WC gives the (100) surface of CsPO2H2 (Pnma) (12.7 Å film) an ionization energy of 5.59 eV.